First-principles data

Compound	Space group	Method	Result
Mg₂YSi₂ (magnesium yttrium silicide)	P4/mmm, no. 123	HSE12	density of states within about 0.4 eV of the Fermi energy 0.239 states/eV per atom
La₂CF₂	P-3m1, no. 164	DD-RSH-CAM	calculated VBM–CBM gap 1.79 eV